Compound & System & Functional & Remark & Bulk modulus (Voigt–Reuss–Hill average) [GPa] & Hill shear modulus, G$_{H}$ [GPa] \\
\hline
polar Pca2₁ ZrO$_{2}$ with cation-site fractions of 3.12% Sc and 3.12% V & stress-free, one quasi-random Zr30ScVO64 cell & DFT (LDA) & not checked against measurements & 208 & 102 \\
monoclinic (P21/c) ZrO2 with La on 6.25% of the cation sites, Gd on 6.25% of the cation sites and compensating vacancies on 3.12% of the O sites & stress-free, one quasi-random Zr28La2Gd2O62 cell & r2SCAN+rVV10 & not checked against measurements & 160 & 81 \\